| Compound | Functional | Remark | Result |
|---|---|---|---|
| melt-quenched amorphous (HfO₂)₀.₆₇(SiO₂)₀.₂₇(ZrO₂)₀.₀₆ | r2SCAN+rVV10 | a learned potential made the glass; this method failed its lab check; its conductivities tend to be low | diffuson thermal conductivity (Allen-Feldman) at 300 K 0.681 W m⁻¹ K⁻¹; thermal diffusivity α at 300 K 0.298 mm²/s |
| melt-quenched amorphous C₅₅B₄₀H₅ (2.944 g/cc) | r2SCAN+rVV10 | a learned potential made the glass; the glass is under strong stress | harmonic cV at 100 K 0.0949 kJ/(kg K); harmonic cV at 150 K 0.249 kJ/(kg K); harmonic cV at 200 K 0.441 kJ/(kg K); harmonic cV at 250 K 0.644 kJ/(kg K); harmonic cV at 300 K 0.841 kJ/(kg K); harmonic cV at 400 K 1.18 kJ/(kg K) |